NiCu₄Zn in C2, (001) face by DFT-r2SCAN -> adsorption energy of whole H2 in r2SCAN -0.45 eV
CsBaSr₂Ge₄ in Pmmn by DFT-r2SCAN -> formation energy -0.59 eV/atom
Na₂ZnTiS₄ in I4̄, (100) face by DFT-r2SCAN -> ionization potential 6.40 eV
RuRh₅Pd₄Al₈Ge₂ in I4̄m2 by DFT-r2SCAN -> density 7.66 g/cm³, energy above competing phases 84 meV/atom, cohesive energy 5.18 eV/atom, states at Fermi level 0.22 per eV per atom
TiWO4 in P2/m by r2SCAN+U -> energy of a vacancy of O in a face 4.42 eV
AuInS2 in R-3m by DFT-r2SCAN -> density 6.55 g/cm³, energy above competing phases -13 meV/atom, cohesive energy 3.47 eV/atom
(NO₂)₈(PClF₅)(PF₆)₇ in Amm2 by HSE06+D3 -> volume 12.8 Å³/atom
ScTi₈N₁₁ in P1̄ by DFT-r2SCAN -> formation energy -1.74 eV/atom